Computed values

| Formula | Space group | Functional | Result |
|---|---|---|---|
| Ca1 F5 Tl1 | C2/c | DFT (r2SCAN) | mean Bader charge (Tl) 1.98 e; mean Bader charge (Ca) 1.70 e; mean Bader charge (F) -0.74 e |
| Cs | I41/amd | DFT (r2SCAN) | mean Bader charge (Cs) 0.00 e |
| Al1 Ca2 Rh3 Si4 | P-4m2 | DFT (r2SCAN) | mean Bader charge (Ca) 1.39 e; mean Bader charge (Rh) -1.43 e; mean Bader charge (Al) 1.84 e; mean Bader charge (Si) -0.08 e |
| Li4 Mn1 Se7 Sn2 | Cc | r2SCAN+rVV10 | mean Bader charge (Li) 0.88 e; mean Bader charge (Mn) 1.14 e; mean Bader charge (Sn) 1.32 e; mean Bader charge (Se) -1.04 e |
| Sr3CaIrO6 | R-3c | DFT (r2SCAN) | mean Bader charge (Sr) 1.58 e; mean Bader charge (Ca) 1.50 e; mean Bader charge (Ir) 1.58 e; mean Bader charge (O) -1.31 e |
| B2 Co9 Ge4 | I-42m | DFT (r2SCAN) | mean Bader charge (Co) 0.03 e; mean Bader charge (Ge) 0.07 e; mean Bader charge (B) -0.29 e |
| Ba3IrCl2 | C2/m | r2SCAN+rVV10 | mean Bader charge (Ba) 1.24 e; mean Bader charge (Ir) -1.94 e; mean Bader charge (Cl) -0.88 e |
| Nb6InGa | R-3 | DFT (r2SCAN) | mean Bader charge (Nb) 0.27 e; mean Bader charge (In) -0.83 e; mean Bader charge (Ga) -0.82 e |
| RhPdPt6 | P4/mmm | DFT (r2SCAN) | mean Bader charge (Rh) 0.34 e; mean Bader charge (Pd) 0.16 e; mean Bader charge (Pt) -0.08 e |
| Cm2CF2 | P-3m1 | DFT (r2SCAN) | mean Bader charge (Cm) 1.85 e; mean Bader charge (C) -2.04 e; mean Bader charge (F) -0.83 e |
| Pd1 Si3 Sr2 | Fmmm | DFT (r2SCAN) | mean Bader charge (Sr) 1.39 e; mean Bader charge (Pd) -1.08 e; mean Bader charge (Si) -0.57 e |
| Eu1 Sr2 Tl3 | P4/mmm | DFT (r2SCAN) | mean Bader charge (Sr) 1.30 e; mean Bader charge (Eu) 1.19 e; mean Bader charge (Tl) -1.26 e |
| Mn1 Na6 Se4 | P63mc | r2SCAN+rVV10 | mean Bader charge (Na) 0.84 e; mean Bader charge (Mn) 1.01 e; mean Bader charge (Se) -1.51 e |
| Li3 Te8 Y3 Zr1 | R-3m | r2SCAN+rVV10 | mean Bader charge (Li) 0.90 e; mean Bader charge (Y) 1.85 e; mean Bader charge (Zr) 1.86 e; mean Bader charge (Te) -1.27 e |
| Ba3CuIn2 | C2/c | DFT (r2SCAN) | mean Bader charge (Ba) 1.09 e; mean Bader charge (Cu) -0.93 e; mean Bader charge (In) -1.17 e |
| Nb1 Sc1 Zr3 | P-1 | DFT (r2SCAN) | mean Bader charge (Sc) 1.10 e; mean Bader charge (Zr) -0.06 e; mean Bader charge (Nb) -0.93 e |
| Ge1 Mg1 Pt5 | P4/mmm | DFT (r2SCAN) | mean Bader charge (Mg) 1.67 e; mean Bader charge (Pt) -0.49 e; mean Bader charge (Ge) 0.79 e |
| C2 Nb4 S1 Sn1 | P-6m2 | DFT (r2SCAN) | mean Bader charge (Nb) 1.42 e; mean Bader charge (Sn) -0.66 e; mean Bader charge (C) -1.89 e; mean Bader charge (S) -1.26 e |
| Au6 Bi1 Pd5 | Immm | DFT (r2SCAN) | mean Bader charge (Pd) 0.02 e; mean Bader charge (Au) -0.15 e; mean Bader charge (Bi) 0.80 e |
| Co5MnS8 | F-43m | DFT (r2SCAN) | mean Bader charge (Co) 0.82 e; mean Bader charge (Mn) 1.19 e; mean Bader charge (S) -0.66 e |
| Cu3 Ta4 | P6/mmm | DFT (r2SCAN) | mean Bader charge (Ta) 0.47 e; mean Bader charge (Cu) -0.63 e |
| Au2 Ir1 La4 Pt1 | P2/m | DFT (r2SCAN) | mean Bader charge (La) 1.52 e; mean Bader charge (Ir) -1.86 e; mean Bader charge (Pt) -1.69 e; mean Bader charge (Au) -1.26 e |
| Au1 Cu1 V1 | P4/nmm | DFT (r2SCAN) | mean Bader charge (V) 0.49 e; mean Bader charge (Cu) 0.13 e; mean Bader charge (Au) -0.62 e |
| Ca7 Co1 N6 | Pbcn | DFT (r2SCAN) | mean Bader charge (Ca) 1.40 e; mean Bader charge (Co) 1.17 e; mean Bader charge (N) -1.83 e |